Within PET-OMat-S (machine-learned potential), Gd2Co2BC3 [No. 1] is found to have a K0 of 151 GPa. Within PET-OMat-S (machine-learned potential), Nb6Mo5Ge [No. 71] is found to have a K0 of 199 GPa. VCo2Ge [I4/mmm] was studied in PBEsol, where its K0 equals 223 GPa. Within PBEsol, MoFeRhNi [No. 119] is found to have a K0 of 256 GPa. Within PBEsol, wolframite-type magnesium molybdate is found to have a K0 of 140 GPa. IrCoGe2 [No. 123] was studied in PBEsol, where its K0 equals 198 GPa. Within PBEsol, Sc2TiAs3 [I4/mmm] is found to have a K0 of 103 GPa. Ti3MoCu2 [No. 123] was studied in EAM (force field) (remark: doubtful: it relaxed to a cell whose proportions differ from the given one's by over 8%), where its K0 equals 127 GPa.